Simulation summary

We ran PET-MAD-S 1.6 (machine-learned potential) on PdPb2 (space group I4/mcm) and found that its lowest Γ-point phonon frequency excluding acoustic modes (imaginary reported as negative) is 56.77 1/cm.

When L12 NbRu₃ (space group Pm-3m, cubic) (under uniaxial strain of +2% in the [001] direction, other dimensions fixed) is calculated with LDA, the lowest Γ-point phonon frequency excluding acoustic modes (imaginary reported as negative) is 134.7 1/cm.

We ran PBEsol on Ti₃Se (space group Cmcm, orthorhombic) and found that its lowest Γ-point phonon frequency excluding acoustic modes (imaginary reported as negative) is 96.90 1/cm.

When Rb2AcBiS4 (space group P2/m) (at 2 GPa) is calculated with PBEsol, the lowest Γ-point phonon frequency excluding acoustic modes (imaginary reported as negative) is 39.76 1/cm, the one-third of the trace of the high-frequency dielectric tensor is 5.931 and the n_avg (long-wavelength limit, mean over directions) is 2.435.

When Y₃ScO₆ (space group R-3, rhombohedral) (uniaxial strain ∥ [11-20]: -2%) is calculated with r2SCAN, the lowest Γ-point phonon frequency excluding acoustic modes (imaginary reported as negative) is 107.4 1/cm, the one-third of the trace of the high-frequency dielectric tensor is 3.859 and the n_avg (long-wavelength limit, mean over directions) is 1.964.

We ran PET-OMat-S (machine-learned potential) on Sc₂ZrAl₆ (space group P6/mmm, hexagonal) and found that its lowest Γ-point phonon frequency excluding acoustic modes (imaginary reported as negative) is 126.3 1/cm.

We ran HISS on ordered NaBa₀.₅Sr₀.₅Sb (space group P-4m2, tetragonal) (at the lattice parameters of Na₂BaSrAs₂) and found that its lowest Γ-point phonon frequency excluding acoustic modes (imaginary reported as negative) is 58.84 1/cm.

When LuTaC₂ (space group R-3m, rhombohedral) is calculated with PBEsol, the lowest Γ-point phonon frequency excluding acoustic modes (imaginary reported as negative) is 127.2 1/cm, the phonon contribution to the basal-plane electrical resistivity at room temperature is 22.25 uOhm cm, the phonon-induced electrical resistivity in the c direction at room temperature is 18.38 uOhm cm, the λ is 0.232 and the average distance an electron travels between collisions at room temperature is 14.36 nm.

We ran SevenNet-l3i5 (machine-learned potential) on Ti2Au4Ni2B (space group I4/mmm) and found that its lowest Γ-point phonon frequency excluding acoustic modes (imaginary reported as negative) is -61.53 1/cm.

When AgAlSnS₄ (space group I-4, tetragonal) (+1.6% (001) biaxial strain, out-of-plane dimension fixed) is calculated with r2SCAN, the lowest Γ-point phonon frequency excluding acoustic modes (imaginary reported as negative) is 56.87 1/cm, the one-third of the trace of the high-frequency dielectric tensor is 5.526, the n_avg (long-wavelength limit, mean over directions) is 2.351 and the signed birefringence (nε − nω) is -0.048.

When orthorhombic lanthanum gallate (+1.5% (001) biaxial strain) is calculated with PBEsol, the lowest Γ-point phonon frequency excluding acoustic modes (imaginary reported as negative) is 82.92 1/cm, the one-third of the trace of the high-frequency dielectric tensor is 5.082 and the n_avg (long-wavelength limit, mean over directions) is 2.254.

When RhPd₂Sn (space group P4/mmm, tetragonal) is calculated with MACE-MPA-0 (machine-learned potential), the lowest Γ-point phonon frequency excluding acoustic modes (imaginary reported as negative) is 97.02 1/cm.